Compound & Space group & Method & Calculated electronic band gap [eV] \\
\hline
Cd2Pb3S2Te3 & R3m & r²SCAN & 0.22 \\